Simulation summary

Calculations on an O atom (neighbours Zn at 1.84 Å (which has 3 O), Zn at 1.98 Å (4 O), Zn at 2.00 Å (4 O), Zn at 2.02 Å (4 O); 3.3 Å from the defect) at an O vacancy (charge +2; the missing O was bonded to 4 Zn; nearest metals Zn at 2.4 Å, Zn at 2.5 Å, Zn at 2.7 Å, Zn at 2.8 Å and Zn at 3.2 Å) in non-crystalline Ga-Zn oxide of metal composition Ga:Zn = 1:2 with LAK on r2SCAN geometries (remark: such values missed their lab check; a learned potential made the glass) yield an electric quadrupole coupling constant C_Q of the O-17 nucleus of 1.48 MHz and an electric-field-gradient (EFG) asymmetry η of 0.35. Calculations on an O atom (bonded to 2 In and 1 Ga; 2.25 Å from the defect) at an O vacancy holding two H (charge +2; as one H on metal and a hydroxyl; the missing O was bonded to 2 In, 1 Ga and 1 Zn; nearest metals In at 2.2 Å, Zn at 2.2 Å, In at 2.3 Å, Ga at 2.3 Å and In at 3.4 Å) in amorphous In-Ga-Zn oxide (In:Ga:Zn = 5:1:3) with LAK on r2SCAN geometries (remark: such values missed their lab check; a learned potential made the glass) yield an electric quadrupole coupling constant C_Q of the O-17 nucleus of 4.54 MHz. Calculations on an O atom (bonded to 4 Zn; 3.32 Å from the defect) at an O vacancy (charge +2; the missing O was bonded to 1 Ga and 2 Zn; nearest metals Ga at 2.4 Å, Zn at 2.7 Å, Zn at 2.7 Å, Zn at 2.7 Å and Zn at 2.8 Å) in amorphous Ga-Zn oxide (Ga:Zn = 1:5) with DFT (r2SCAN) (remark: such values missed their lab check; a learned potential made the glass; the sign means little, as η is near 1) yield an electric quadrupole coupling constant C_Q of the O-17 nucleus of 1.48 MHz and an electric-field-gradient (EFG) asymmetry η of 0.92. With DFT (r2SCAN), we obtain for an O atom (bonded to 4 In; 2.63 Å from the defect) at an O vacancy (charge 0; the missing O was bonded to 3 In and 1 Zn; nearest metals In at 1.2 Å, In at 2.2 Å, In at 2.4 Å, Zn at 2.6 Å and In at 3.6 Å) in non-crystalline In-Zn oxide of metal composition In:Zn = 2:1 (remark: such values missed their lab check; a learned potential made the glass; it may ionize in a larger cell) an electric quadrupole coupling constant C_Q of the O-17 nucleus of -1.92 MHz and an electric-field-gradient (EFG) asymmetry η of 0.59. With DFT (r2SCAN), we obtain for an O atom (bonded to 1 In and 2 Ga at 1.81 to 2.17 Å) in a-InGaZnO (In:Ga:Zn = 2:3:1) (non-defective cell, melt-quench realization 5) (remark: such values missed their lab check; a learned potential made the glass) an electric quadrupole coupling constant C_Q of the O-17 nucleus of 5.90 MHz and an electric-field-gradient (EFG) asymmetry η of 0.19. Calculations on an O atom (bonded to 3 Ga and 1 Zn; 2.79 Å from the defect) at an O vacancy holding one H (charge +1; as H on metal; the missing O was bonded to 1 In, 1 Ga and 1 Zn; nearest metals Ga at 2.1 Å, Zn at 2.1 Å, In at 2.7 Å, Ga at 2.7 Å and Zn at 3.1 Å) in a-InGaZnO (In:Ga:Zn = 1:4:1) with DFT (r2SCAN) (remark: such values missed their lab check; a learned potential made the glass; the sign means little, as η is near 1) yield an electric quadrupole coupling constant C_Q of the O-17 nucleus of -1.92 MHz and an electric-field-gradient (EFG) asymmetry η of 0.97. With LAK on r2SCAN geometries, we obtain for an O atom (bonded to 4 In; 3.08 Å from the defect) at an O vacancy holding one H (charge -1; as H on metal; the missing O was bonded to 2 In and 1 Ga; nearest metals In at 1.6 Å, In at 2.1 Å, Ga at 2.4 Å, Zn at 3.6 Å and In at 3.9 Å) in a-InGaZnO (In:Ga:Zn = 10:1:1) (remark: such values missed their lab check; a learned potential made the glass; it may ionize in a larger cell; metals trap two of the electrons, and in HSE06 such forms are almost never as stable as charge +1) an electric quadrupole coupling constant C_Q of the O-17 nucleus of -2.79 MHz. With DFT (r2SCAN), we obtain for an O atom (neighbours In at 2.06 Å (which has 5 O), In at 2.07 Å (5 O), In at 2.08 Å (6 O); 2.41 Å from the defect) at an O vacancy (charge +2; the missing O was bonded to 4 In; nearest metals In at 2.4 Å, In at 2.4 Å, In at 2.6 Å, In at 2.7 Å and Ga at 3.3 Å) in amorphous In-Ga-Zn oxide (In:Ga:Zn = 3:2:1) (remark: such values missed their lab check; a learned potential made the glass; includes a lasting rearrangement of the glass) an electric quadrupole coupling constant C_Q of the O-17 nucleus of 4.28 MHz and an electric-field-gradient (EFG) asymmetry η of 0.48. Calculations on an O atom (bonded to 2 In and 1 Zn at 1.93 to 2.10 Å) in amorphous In-Zn oxide (In:Zn = 5:1) (defect-free, quenched sample 6) with HSE06 on r2SCAN geometries (remark: such values missed their lab check; a learned potential made the glass) yield an electric quadrupole coupling constant C_Q of the O-17 nucleus of 5.63 MHz. Calculations on an O atom (bonded to 3 In; 2.47 Å from the defect) at interstitial H (charge -1; as H on metal; nearest metals In at 1.8 Å, In at 2.2 Å, In at 2.5 Å, Ga at 3.0 Å and Ga at 3.2 Å) in non-crystalline In-Ga oxide of metal composition In:Ga = 1:1 with LAK on r2SCAN geometries (remark: such values missed their lab check; a learned potential made the glass; usually not the lowest form at this charge) yield an electric quadrupole coupling constant C_Q of the O-17 nucleus of 4.34 MHz. Calculations on an O atom (bonded to 3 Ga at 1.86 to 2.02 Å) (the higher in coupling of 2 such) in amorphous Ga2O3 (defect-free, quenched sample 6) with DFT (r2SCAN) (remark: such values missed their lab check; a learned potential made the glass) yield an electric quadrupole coupling constant C_Q of the O-17 nucleus of 5.92 MHz and an electric-field-gradient (EFG) asymmetry η of 0.36. With DFT (r2SCAN), we obtain for an O atom (bonded to 1 In, 1 Ga and 1 Zn; 3.56 Å from the defect) at an O vacancy with one H 2.1 Å away (charge -1; as H on metal; the missing O was bonded to 2 In, 1 Ga and 1 Zn; the metals nearest to the vacant site are In at 1.3 Å, In at 2.1 Å, Ga at 2.3 Å, Zn at 2.7 Å and Ga at 3.4 Å) in non-crystalline InGaZnO₄ formed by cooling at 3 kelvin per picosecond (remark: such values missed their lab check; a learned potential made the glass; metals trap two of the electrons, and in HSE06 such forms are almost never as stable as charge +1) an electric quadrupole coupling constant C_Q of the O-17 nucleus of 5.12 MHz and an electric-field-gradient (EFG) asymmetry η of 0.43.